First-principles data

crystal & space group & method & result \\
\hline
tetragonal Y2SbTe & P4/mmm, tetragonal & DFT (PBEsol) & elastic stiffness coefficient c13 15.59 GPa; elastic stiffness coefficient c33 177.3 GPa; elastic stiffness coefficient c44 22.10 GPa; Voigt-Reuss-Hill Poisson ratio ν_VRH 0.267; speed of sound (longitudinal, polycrystalline) 4.347 km/s; polycrystalline shear wave velocity 2.451 km/s \\
tetragonal Ta2Ir2AlSb & I-42d, tetragonal & DFT (PBEsol) & elastic stiffness coefficient c13 151.8 GPa; elastic stiffness coefficient c33 290.8 GPa; elastic stiffness coefficient c44 92.78 GPa; Voigt-Reuss-Hill Poisson ratio ν_VRH 0.317; speed of sound (longitudinal, polycrystalline) 4.843 km/s; polycrystalline shear wave velocity 2.508 km/s \\
rhombohedral BaAg2Al & R-3m, rhombohedral & DFT (PBEsol) & elastic stiffness coefficient c13 22.69 GPa; elastic stiffness coefficient c33 66.87 GPa; elastic stiffness coefficient c44 10.74 GPa; Voigt-Reuss-Hill Poisson ratio ν_VRH 0.313; speed of sound (longitudinal, polycrystalline) 3.450 km/s; polycrystalline shear wave velocity 1.799 km/s \\
tetragonal CsK2OsO4 & I-4m2, tetragonal & DFT (PBEsol) & elastic stiffness coefficient c13 21.16 GPa; elastic stiffness coefficient c33 37.45 GPa; elastic stiffness coefficient c44 13.87 GPa; maximum local spin moment 0.423 Bohr magnetons; Voigt-Reuss-Hill Poisson ratio ν_VRH 0.299; speed of sound (longitudinal, polycrystalline) 3.402 km/s \\
RhCo2NiAl4 & R-3m & DFT (PBEsol) & elastic stiffness coefficient c13 100.1 GPa; elastic stiffness coefficient c33 366.0 GPa; elastic stiffness coefficient c44 71.38 GPa; maximum local spin moment 0.441 Bohr magnetons; Voigt-Reuss-Hill Poisson ratio ν_VRH 0.304 \\
tetragonal TiTaMoAl & P4mm, tetragonal & DFT (PBEsol) & elastic stiffness coefficient c13 121.2 GPa; elastic stiffness coefficient c33 236.0 GPa; elastic stiffness coefficient c44 85.49 GPa; Voigt-Reuss-Hill Poisson ratio ν_VRH 0.298; speed of sound (longitudinal, polycrystalline) 5.492 km/s; polycrystalline shear wave velocity 2.947 km/s \\
tetragonal NiCo3Al2 & P4/mmm, tetragonal & DFT (PBEsol) & elastic stiffness coefficient c13 163.4 GPa; elastic stiffness coefficient c33 289.6 GPa; elastic stiffness coefficient c44 156.9 GPa; maximum local spin moment 0.946 Bohr magnetons; Voigt-Reuss-Hill Poisson ratio ν_VRH 0.290 \\
BaSrPdAl & R3m & DFT (PBEsol) & elastic stiffness coefficient c13 11.37 GPa; elastic stiffness coefficient c33 20.79 GPa; elastic stiffness coefficient c44 5.06 GPa; Voigt-Reuss-Hill Poisson ratio ν_VRH 0.405; speed of sound (longitudinal, polycrystalline) 2.451 km/s; polycrystalline shear wave velocity 0.979 km/s \\
rhombohedral RuCo6 & R-3, rhombohedral & DFT (PBEsol) & elastic stiffness coefficient c13 103.8 GPa; elastic stiffness coefficient c33 467.9 GPa; elastic stiffness coefficient c44 107.2 GPa; maximum local spin moment 1.359 Bohr magnetons; Voigt-Reuss-Hill Poisson ratio ν_VRH 0.264; speed of sound (longitudinal, polycrystalline) 6.199 km/s \\
tetragonal Hf2NbGe & P4/mmm, tetragonal & DFT (PBEsol) & elastic stiffness coefficient c13 95.09 GPa; elastic stiffness coefficient c33 227.3 GPa; elastic stiffness coefficient c44 74.08 GPa; Voigt-Reuss-Hill Poisson ratio ν_VRH 0.328; speed of sound (longitudinal, polycrystalline) 4.269 km/s; polycrystalline shear wave velocity 2.158 km/s \\
hexagonal Ti3Pd2PtIn3 & P-62m, hexagonal & DFT (r2SCAN) & elastic stiffness coefficient c13 102.2 GPa; elastic stiffness coefficient c33 158.7 GPa; elastic stiffness coefficient c44 56.26 GPa; maximum local spin moment 0.613 Bohr magnetons; Voigt-Reuss-Hill Poisson ratio ν_VRH 0.329; speed of sound (longitudinal, polycrystalline) 4.681 km/s \\
CoNi4 & I4/m & DFT (PBEsol) & elastic stiffness coefficient c13 185.3 GPa; elastic stiffness coefficient c33 328.4 GPa; elastic stiffness coefficient c44 162.6 GPa; maximum local spin moment 1.746 Bohr magnetons; Voigt-Reuss-Hill Poisson ratio ν_VRH 0.286; speed of sound (longitudinal, polycrystalline) 6.432 km/s \\
rhombohedral Al2B5N7 & R3m, rhombohedral & DFT (PBEsol) & elastic stiffness coefficient c13 94.79 GPa; elastic stiffness coefficient c33 808.1 GPa; elastic stiffness coefficient c44 151.7 GPa; Voigt-Reuss-Hill Poisson ratio ν_VRH 0.219; HV (empirical estimate) 31.06 GPa \\
tetragonal Zr2ZnAl & I4/mmm, tetragonal & DFT (PBEsol) & elastic stiffness coefficient c13 92.74 GPa; elastic stiffness coefficient c33 152.7 GPa; elastic stiffness coefficient c44 94.95 GPa; Voigt-Reuss-Hill Poisson ratio ν_VRH 0.320; speed of sound (longitudinal, polycrystalline) 5.210 km/s; polycrystalline shear wave velocity 2.679 km/s \\
tetragonal Ti2TaSb & P4/mmm, tetragonal & DFT (PBEsol) & elastic stiffness coefficient c13 89.10 GPa; elastic stiffness coefficient c33 289.6 GPa; elastic stiffness coefficient c44 86.53 GPa; Voigt-Reuss-Hill Poisson ratio ν_VRH 0.271; speed of sound (longitudinal, polycrystalline) 5.207 km/s; polycrystalline shear wave velocity 2.919 km/s \\
trigonal RhAuSn2 & P-3m1, trigonal & DFT (PBEsol) & elastic stiffness coefficient c13 83.84 GPa; elastic stiffness coefficient c33 242.0 GPa; elastic stiffness coefficient c44 53.73 GPa; Voigt-Reuss-Hill Poisson ratio ν_VRH 0.359; speed of sound (longitudinal, polycrystalline) 3.982 km/s; polycrystalline shear wave velocity 1.869 km/s \\
tetragonal SrMnRhGe2 & I-4m2, tetragonal & DFT (PBEsol) & elastic stiffness coefficient c13 63.59 GPa; elastic stiffness coefficient c33 122.7 GPa; elastic stiffness coefficient c44 64.43 GPa; maximum local spin moment 2.620 Bohr magnetons; Voigt-Reuss-Hill Poisson ratio ν_VRH 0.248; speed of sound (longitudinal, polycrystalline) 4.775 km/s \\
trigonal RhPCl2 & P3m1, trigonal & rVV10 & elastic stiffness coefficient c13 17.24 GPa; elastic stiffness coefficient c33 54.46 GPa; elastic stiffness coefficient c44 8.89 GPa; Voigt-Reuss-Hill Poisson ratio ν_VRH 0.304 \\
tetragonal Fe2PtB2 & P4/mbm, tetragonal & DFT (r2SCAN) & elastic stiffness coefficient c13 164.7 GPa; elastic stiffness coefficient c33 229.2 GPa; elastic stiffness coefficient c44 119.8 GPa; maximum local spin moment 2.726 Bohr magnetons; Voigt-Reuss-Hill Poisson ratio ν_VRH 0.297; speed of sound (longitudinal, polycrystalline) 5.734 km/s \\
tetragonal Ta2WCu & P4/mmm, tetragonal & DFT (PBEsol) & elastic stiffness coefficient c13 163.4 GPa; elastic stiffness coefficient c33 310.7 GPa; elastic stiffness coefficient c44 69.21 GPa; Voigt-Reuss-Hill Poisson ratio ν_VRH 0.355; speed of sound (longitudinal, polycrystalline) 4.451 km/s; polycrystalline shear wave velocity 2.109 km/s \\
hexagonal FeCo7 & P-6m2, hexagonal & DFT (PBEsol) & elastic stiffness coefficient c13 115.5 GPa; elastic stiffness coefficient c33 430.3 GPa; elastic stiffness coefficient c44 77.97 GPa; maximum local spin moment 2.156 Bohr magnetons; Voigt-Reuss-Hill Poisson ratio ν_VRH 0.315; speed of sound (longitudinal, polycrystalline) 6.176 km/s \\
tetragonal Mn2Fe5Co & I4mm, tetragonal & DFT (PBEsol) & elastic stiffness coefficient c13 200.1 GPa; elastic stiffness coefficient c33 324.1 GPa; elastic stiffness coefficient c44 164.7 GPa; maximum local spin moment 2.461 Bohr magnetons; Voigt-Reuss-Hill Poisson ratio ν_VRH 0.304; speed of sound (longitudinal, polycrystalline) 6.684 km/s \\
Mn4CuAl5 & P4/mmm & DFT (r2SCAN) & elastic stiffness coefficient c13 86.83 GPa; elastic stiffness coefficient c33 124.4 GPa; elastic stiffness coefficient c44 120.2 GPa; maximum local spin moment 2.945 Bohr magnetons; Voigt-Reuss-Hill Poisson ratio ν_VRH 0.210; speed of sound (longitudinal, polycrystalline) 6.495 km/s \\
rhombohedral SrZn3 & R-3m, rhombohedral & DFT (PBEsol) & elastic stiffness coefficient c13 15.93 GPa; elastic stiffness coefficient c33 75.51 GPa; elastic stiffness coefficient c44 12.49 GPa; Voigt-Reuss-Hill Poisson ratio ν_VRH 0.281; speed of sound (longitudinal, polycrystalline) 3.858 km/s; polycrystalline shear wave velocity 2.128 km/s \\